First-principles data

Crystal & Space group & Method & Result \\
\hline
Cr₅Se₆S₂ & P3̄m1 & r2SCAN & gain of a non-collinear order over the lowest collinear one 0.0 meV per magnetic atom; gain of a non-collinear order with the crystal held 0.0 meV per magnetic atom; gain of a non-coplanar order over the lowest flat or collinear one 0.0 meV per magnetic atom; gain of the lowest order found, collinear or not, over the try's own 0.0 meV per magnetic atom; net moment per magnetic atom with spins free to turn 1.64 μB; magnetisation with spins free to turn 0.37 T \\
manganese gallium nitride & Pm3̄m & r2SCAN & gain of a non-collinear order over the lowest collinear one 44.2 meV per magnetic atom; gain of a non-collinear order with the crystal held 56.5 meV per magnetic atom; gain of a non-coplanar order over the lowest flat or collinear one 0.0 meV per magnetic atom; gain of the lowest order found, collinear or not, over the try's own 72.9 meV per magnetic atom; angle between the nearest spins that lie on no one line 120 °; net moment per magnetic atom with spins free to turn 0.00 μB \\